First-principles data

crystal & case & functional & remark & indium-115 quadrupolar coupling C_Q [MHz] & EFG asymmetry parameter η \\
\hline
amorphous InGaZnO4 & In atom (bonded to 6 O; 3.95 Å from the defect) at an O vacancy (charge 0; the missing O was bonded to 1 In, 1 Ga and 2 Zn; nearest metals In at 1.7 Å, Ga at 1.7 Å, Zn at 2.4 Å, Zn at 2.8 Å and In at 3.6 Å) & DFT (r2SCAN) & such values missed their lab check, which had only other elements; a learned potential made the glass & 146 & 0.68 \\